r2SCAN meta-GGA predicts that AsBGaSb in Pmm2 (at 6 GPa) has a volume of 19.2 Å³ per atom.
DFT (PBEsol) gives Al4GaPSb4 in R3m (+3% (0001) biaxial strain) a volume of 28.4 Å³ per atom.
DFT (PBEsol) predicts that CdS3Zn2 in P3m1 (+0.8% (11-20) biaxial strain) has a volume of 21.2 Å³ per atom.
PET-OMat-S (machine-learned potential) predicts that InGa2Al2Sb5 in I-4m2 has a volume of 31.3 Å³ per atom.